Computed values

r²SCAN+rVV10 gives the reaction Si-Si + HF → Si-F + H-Si of one molecule with one Si-Si bond in hydrogenated amorphous silicon, with 10% H (modelled as H12Si108) (at one 2.45 Å bond picked for a low transition state, with the attacked Si bonded to 4 Si, and the leaving Si to 4 Si at angles of 102°, 114° and 118° to the bond, before the molecule comes) (remark: a learned potential made the glass) a Bader charge of the attacked Si of -0.03 e and a Bader charge of the leaving Si of 0.08 e. r²SCAN+rVV10 predicts that a Hf atom (in C6H18HfN3; bonded to 3 N, and to O of the surface) of the adsorbed product of the step O-H* + Hf(NMe2)4 → O-Hf(NMe2)3* + HNMe2 on β-Si3N4(0001) (6.0 OH/nm², 6.0 NH/nm²) (adsorbed at a surface density of 0.67 × 10¹⁴ per cm²) (remark: the surface is metastable, as it has a lower form; the product may have lower forms) has a bond length Hf-N of 2.01 Å, a bond length Hf-O (to the surface) of 2.03 Å and a height above the adsorbate-free surface's top heavy atom of 2.0 Å. LDA predicts that perovskite SrTiO3 with 1 Ti replaced by Zr in a supercell of 4 formula units ((001) film, +3% epitaxial strain, P1 structure, pseudocubic cell with a ≤ b) (remark: the same calculation in PBEsol on the r2SCAN+rVV10 structure missed its lab check; for one orientation of the dopants) has an optical permittivity along a of 5.30, an optical permittivity along b of 5.30 and an optical permittivity along c of 5.58. r²SCAN-D4/SMD//B3LYP-D4 with no outer waters gives the reaction [MoO4]²⁻ + C3H6O3 ⇌ [MoO3(C3H4O3)]²⁻ + H2O in aqueous solution (ligand, in any protonation state: L-lactate) (remark: not checked against measurements, and ωB97M-V/SMD's mean absolute error on binding constants is 8.1 log units) a log10 of the equilibrium constant at 25 °C of 6.4. r²SCAN+rVV10 predicts that the band of the antisymmetric Mo-O stretch of O bonded to Mo (one mode per cell) at the reacting site after the step O-H* + MoO2Cl2 → O-MoO2Cl* + HCl on Si(100)-2×1 saturated with one OH and one H per dimer (OH groups aligned on one side of the row) (computational cell 1.2 nm² in area) (remark: the product may have lower forms) has a harmonic wavenumber of 978 cm-1 and a harmonic wavenumber with D in place of H of 977 cm-1. HSE06 gives Cl on O's site in ceria (CeO2) (space group Fm-3m) (with the pure elements as reservoirs) (remark: not checked against measurements) a formation energy with Fermi level in mid gap of 2.05 eV, a most stable charge with Fermi level in mid gap of 1 e and a formation energy with Fermi level at valence band top (charge +1) of 0.24 eV. r²SCAN+rVV10 gives an unsupported (-111) nanosheet comprising 2 cationic layers of m-Hf0.5Zr0.5O2 (P21/c) (Hf/Zr alternating plane by plane, after adsorption of 4 H2O per side per 44 Å² cell) (remark: not checked against measurements) a change from the bulk in the spacing between cation layers 1 and 2 (counted from the surface, mean of both faces) of -0.3 %. r²SCAN+rVV10 with HSE06 band edges predicts that interstitial O in cristobalite-like GeSe2 (space group I-42d) (in the growth that favours it most, with chemical potentials relative to the elements of -2.4 eV for O) (remark: a lower state may be missing; the guest may have taken a host atom's site; not checked against measurements) has a formation energy with Fermi level at valence band top (charge 0) of 1.60 eV and a formation energy with Fermi level in mid gap of 1.60 eV. r²SCAN+rVV10 predicts that the etch step *TiBr2 + *Br → TiBr3(g) (the Ti is an adatom, and takes Br from the terrace) on Ti(0001) with 0.8 Br per nm² on its terrace (1.19 nm² cell) (remark: other bonds change too; r2SCAN+rVV10's magnetism here may be an artefact) has a zero-point correction to the activation barrier of -0.02 eV. HSE06 on r²SCAN geometries gives an In atom (neighbours O at 2.11, 2.12, 2.15, 2.22, 2.24 and 2.42 Å; nearest metal Zn at 2.93 Å; 4.68 Å from the defect) at an O vacancy (charge +1; the missing O was bonded to 1 Ga and 3 Zn; nearest metals Ga at 1.9 Å, Zn at 2.1 Å, Zn at 2.8 Å, Zn at 3.1 Å and Ga at 3.3 Å) in amorphous InGaZnO4 (cooled at 3 K/ps) (remark: not checked against measurements; a learned potential made the glass; it may ionize in a larger cell; this method's Ga and In couplings were 30 to 70% too small in two measured radicals; the isotropic part lacks core polarization; this form is never the stable one in HSE06) an isotropic ¹¹⁵In hyperfine coupling of 49.3 MHz, a principal ¹¹⁵In hyperfine value (smallest in size) of 48.3 MHz, a principal ¹¹⁵In hyperfine value (middle in size) of 48.6 MHz and a principal ¹¹⁵In hyperfine value (largest in size) of 51.1 MHz. r²SCAN ΔSCF on r²SCAN+rVV10 geometries gives a surface O atom (bonded to Si, and to Hf of the adsorbate; 0.3 Å below the adsorbate-free surface's top heavy atom) beside the adsorbed product of the step O-HfCl3* + H2S → O-HfCl2(SH)* + HCl (earlier: HfCl4 binds at O-H and loses Cl as HCl) on α-cristobalite SiO2(101) surface with 4.9 single silanol groups per nm² (adsorbed at a surface density of 0.61 × 10¹⁴ per cm²) (remark: its lab check passed, but had no case like this; the product may have lower forms) a core-level O 1s binding energy (from the vacuum level of the adsorbate-free surface, calibrated to one measured line) of 537.17 eV, a core-level O 1s binding-energy shift (relative to the substrate's own line) of -0.80 eV, an initial-state part of the O 1s shift (relative to the substrate's own line) of -0.12 eV and a final-state (screening) part of the O 1s shift (relative to the substrate's own line) of -0.68 eV. PBE0-D3(BJ)//ωB97X-D3(BJ) gives the dissociation of GeBr3 into GeBr2 and Br in the gas phase (remark: not checked against measurements) a bond dissociation energy at 0 K of 1.61 eV.